Simulation summary

Cu (space group Fm-3m), free-standing [100] NW (diameter 0.75 nm), 14 atoms per unit cell, T = 300 K, transport along the wire axis; DFT-r2SCAN (remark: not checked against measurements); ballistic conductance (Fermi level shifted by -0.2 eV): 4.28 G₀; ballistic conductance (Fermi level shifted by -0.1 eV): 5.71 G₀; ballistic conductance (Fermi level shifted by +0.1 eV): 7.89 G₀; ballistic conductance (Fermi level shifted by +0.2 eV): 7.74 G₀
zinc blende CSi, Mn substitutional on Si, 300 K, defect conc. 1E20/cm3, q = +1, 2 unpaired e⁻, relaxation-time approx., excl. free-carrier scattering; PBEsol (partly with r2SCAN force constants) + T-matrix and Boltzmann transport (remark: the same calculation in r2SCAN missed its lab check on dopants that give free carriers; the defect's scattering is probably a little low; leaves out scattering by the defect's spin or reorientation; may not be converged in the phonon mesh; from a small supercell, whose images affect the defect strongly); phonon frequency (below which 50% of the heat is carried): 3.3 THz; phonon mean free path (below which 50% of the heat is carried): 940 nm
wurtzite GaN with 33.3% Sc on the cation sublattice, (0001)-oriented film at +2% biaxial strain, single Ga$_{32}$Sc$_{16}$N$_{48}$ special quasirandom structure; r2SCAN+rVV10 (remark: not checked against measurements); lattice constant a: 3.365 Å; lattice constant c: 5.073 Å
clean Si0.25Ge0.75(001)-2×1, band of the Si-H stretch of SiH bonded to two Cl and Si (one mode per cell) at the reacting site after the step SiH2Cl2(g) → SiHCl2* + H* (at the two atoms of one dimer (bare Si and bare Si)), 2.5 nm² surface cell; r2SCAN+rVV10 (remark: the product may have lower forms); harmonic wavenumber: 2212 cm-1; anharmonic wavenumber (Morse estimate): 2132 cm-1; harmonic wavenumber with D in place of H: 1592 cm-1
amorphous SiO2 with 4.1 Si-CH3 per nm², recoil ejection of Si(CH3)2 from the surface, kick along the outward normal to the group Si(CH3)2 as a whole, which has 2 Si-O bonds to the surface and whose Si lies 2.64 Å below the highest atom, 1.45 nm² cell at 0 K, one trajectory after a recoil of 15.83 eV; r2SCAN molecular dynamics (remark: a learned potential made the glass); rise of the Si(CH3)2 (at 7.45 fs): 0.530 Å; rise of the Si(CH3)2 (at 15.94 fs): 1.06 Å; rise of the Si(CH3)2 (at 24.02 fs): 1.51 Å; rise of the Si(CH3)2 (at 35.1 fs): 2.04 Å; rise of the Si(CH3)2 (at 46.32 fs): 2.54 Å; rise of the Si(CH3)2 (at 57.96 fs): 3.01 Å
gas-phase dissociative electron attachment e⁻ + InCpMe → InMe + Cp⁻; PBE0-D3(BJ)//ωB97X-D3(BJ) (remark: not checked against measurements); thermochemical threshold energy at 0 K: -0.53 eV
initially bare bixbyite Y2O3(111), after adsorbing 3.1 HF per nm², 1.94 nm² cell; r2SCAN+rVV10; mean Bader charge before the modification (surface O bonded to 1 H of the added atoms): -1.45 e; mean Bader charge after the modification (surface O bonded to 1 H of the added atoms): -1.36 e; mean length of the intact back bonds to Y before the modification (surface O bonded to 1 H of the added atoms): 2.198 Å; mean length of the intact back bonds to Y after the modification (surface O bonded to 1 H of the added atoms): 2.458 Å
amorphous InGaZnO4 (cooled at 270 K/ps), Zn atom (neighbours O at 1.86, 1.87, 1.94 and 2.34 Å; nearest metal In at 3.03 Å), defect-free, quenched sample 8; HSE06 ΔSCF on r2SCAN geometries (remark: not checked against measurements; a learned potential made the glass); core-level Zn 2p binding-energy shift (relative to its element's mean in the defect-free film): -0.10 eV
MoS$_{2}$ (space group P6$_{3}$/mmc), decohesion between adjacent (0001) planes, polytype: 2H, plane spacing at the cut: 3.10 Å, termination: S on each face; r2SCAN+rVV10; traction (at a rigid opening of 1.05 Å): 1.60 GPa; traction (at a rigid opening of 1.4 Å): 1.28 GPa; traction (at a rigid opening of 1.9 Å): 0.88 GPa; traction (at a rigid opening of 2.6 Å): 0.53 GPa; traction (at a rigid opening of 3.6 Å): 0.27 GPa
gas-phase dissociation LaMe2(OH)⁺ → LaMe(OH)⁺ + CH3; ωB97M-V//ωB97X-D3(BJ) (remark: not checked against measurements); dissociation energy at 0 K: 0.58 eV
a-In–Ga–Zn–O with cation ratio In:Ga:Zn = 2:1:2, O atom (bonded to 2 In and 2 Zn; 2.27 Å from the defect) at an O vacancy holding two H (charge +2; as one H on metal and a hydroxyl; the missing O was bonded to 3 In and 1 Ga; nearest metals Ga at 1.8 Å, In at 2.3 Å, In at 2.5 Å, In at 2.5 Å and Ga at 3.6 Å); LAK on r2SCAN geometries (remark: such values missed their lab check; a learned potential made the glass); quadrupole coupling C_Q of ¹⁷O: -2.84 MHz
gas-phase dissociation As(OMe)3 → As(OMe)2 + OCH3; r2SCAN-D4//ωB97X-D3(BJ) (remark: not checked against measurements); bond dissociation energy at 0 K: 3.10 eV
CCHCHC* dissociation into CHCHC* and C* on Rh(111); rev-vdW-DF2; C-C distance in the transition state (breaking bond): 2.08 Å; magnitude of the transition state's imaginary frequency (rigid slab): 418 cm-1; net Bader charge on the adsorbate in the transition state: -0.69 e; zero-point correction to the forward barrier: -0.07 eV
the gas-phase reaction WCl4(NH2)2 → WCl3(NH2)2 + Cl; CCSD(T)//PBE0-D3(BJ); bond dissociation enthalpy at 298 K: 210.5 kJ/mol
hydroxylated α-Al$_{2}$O$_{3}$(0001) (15.3 bridging OH/nm²), Sn atom (bonded to 4 O, and to O of the surface) of intact adsorbed Sn(OMe)4, adsorbate coverage of 0.73 per nm²; HSE06 ΔSCF on r2SCAN+rVV10 geometries (remark: not checked against measurements); core-level Sn 3d5/2 binding-energy shift (relative to Sn bonded to 4 O in gaseous Sn(OMe)4): -1.42 eV
titanium cluster (n = 4) on a bare TaN(100) substrate in the distorted cubic phase, putative global minimum, unreacted with the surface; DFT-PBEsol (remark: the same calculation in r2SCAN+rVV10 missed its lab check; rests on an intact structure that is metastable against reacting with the surface; a soft, vacancy-free slab, unlike the real crystal); binding energy per atom against isolated adatoms (positive if bound): 1.12 eV; energy to detach one atom as an isolated adatom: 2.14 eV; energy per atom relative to the bulk metal: 0.43 eV; binding energy per atom against free atoms (positive if bound): 5.39 eV; energy to split into adsorbed clusters of 2 and 2 atoms: 2.00 eV
a shorted capacitor of wurtzite AlN (0001) between NiO2-ended LaNiO3(001) electrodes, 8 cation planes thick, cubic perovskite LaNiO3 strained to fit the film, single domain; HSE06 band edges on the r2SCAN+rVV10 line-up (remark: this method missed its lab check; an electrode reconstructed; an interface reacted; sensitive to spin); electron barrier (interface that the polarization points away from): 3.38 eV; electron barrier (interface that the polarization points toward): 3.51 eV; hole barrier (interface that the polarization points away from): 2.30 eV; hole barrier (interface that the polarization points toward): 2.17 eV
gaseous NbMe4, name: tetramethylniobium; B2GP-PLYP-D3(BJ)//ωB97X-D3(BJ) (remark: not checked against measurements); vertical ionization energy: 6.37 eV; adiabatic ionization energy: 6.09 eV; vertical electron affinity: 0.30 eV; adiabatic electron affinity: 0.66 eV; anion vertical detachment energy: 0.93 eV
amorphous In-Zn oxide (In:Zn = 1:3), In atom (bonded to 6 O; 3.66 Å from the defect) at an O vacancy (charge 0; the missing O was bonded to 1 In and 3 Zn; nearest metals Zn at 1.7 Å, Zn at 1.8 Å, In at 2.0 Å, Zn at 2.4 Å and In at 3.3 Å); LAK on r2SCAN geometries (remark: such values missed their lab check, which had only other elements; a learned potential made the glass); quadrupole coupling C_Q of ¹¹⁵In: 52 MHz
isolated Mo⁰–Ba⁰ atom pair, spin treatment: unrestricted, state: lowest found; scalar-relativistic LDA (remark: unlike r2SCAN's); net number of unpaired spins (1.5 Å apart): 2; net number of unpaired spins (1.6 Å apart): 2; net number of unpaired spins (1.8 Å apart): 2; net number of unpaired spins (2 Å apart): 2; net number of unpaired spins (2.2 Å apart): 2
an adlayer of CH2CHCH2 on Ni/Si-terminated NiSi(010) (axes b < a < c), 1.16 nm² cell; rev-vdW-DF2; work function (4.3 per nm²): 3.78 eV; mean Bader charge per adsorbate (4.3 per nm²): -1.12 e; work function (5.2 per nm²): 3.86 eV; mean Bader charge per adsorbate (5.2 per nm²): -0.91 e; work function (6.9 per nm²): 3.98 eV; mean Bader charge per adsorbate (6.9 per nm²): -0.65 e
tetragonal (P42/nmc) Hf0.5Zr0.5O2 with La on 6.25% of the cation sites and compensating vacancies on 1.56% of the O sites, clamped to the polar phase's (001) plane at -3% biaxial strain, in its own lowest orientation, one quasi-random Hf15Zr15La2O63 cell; r2SCAN+rVV10 (remark: this method missed its lab check; the tetragonal cell is distorted, and is tetragonal only on average; functionals disagree widely); mean static permittivity (at fixed strain): 44.3; static permittivity normal to the film (at fixed strain, with its fourfold axis along the film's normal): 20.6; lowest principal static permittivity (at fixed strain): 20.3; middle principal static permittivity (at fixed strain): 40.2; highest principal static permittivity (at fixed strain): 72.5
monoclinic Ga$_{2}$O$_{3}$, Y substitutional on Ga, Ga(oct) site, charge state 0, [defect] = 1 × 10²⁰ cm⁻³; HSE06 (partly with r2SCAN force constants) + T-matrix and Boltzmann transport (remark: the same calculation in r2SCAN missed its lab check; the longest shear waves are probably too slow); mean phonon-defect scattering rate from the force-constant change alone (1 THz): 0.21 ns⁻¹
RhPb (space group P6/mmm); r2SCAN with spin–orbit coupling (remark: not checked against measurements; the lattice has imaginary phonons at 295 K in one or more functionals); Fermi surface area summed over both spins: 19.3 Å⁻²; mean Fermi velocity: 7.70 ×10⁵ m/s; density of states at the Fermi level: 0.364 states/(eV atom)